{"compound": "gas-phase dissociative electron attachment e⁻ + Co(EtCp) → Co⁻ + EtCp", "method": "CCSD(T)//ωB97X-D3(BJ)", "remark": "not checked against measurements", "thermochemical threshold Eth(0 K) [eV]": 2.30}
{"compound": "the reactant complex of the gas-phase abstraction Rh(acac)(cod) + OH → Rh(CH3C(O)CHC(CH2)O)(cod) + H2O", "system": "doublet; acac: acetylacetonate, cod: 1,5-cyclooctadiene", "method": "ωB97X-D3(BJ)", "molar entropy at 298 K and 1 bar referenced to the isolated reactants [J/(mol K)]": -135.8, "Rh···O separation in the additional bonding contact between the reactants [Å]": 1.95, "MBO(Rh–O) for the additional bond between reactants 1 and 2": 0.86, "net Hirshfeld charge on the first reactant moiety [e]": 0.32, "fragment spin population of reactant 1": 0.94}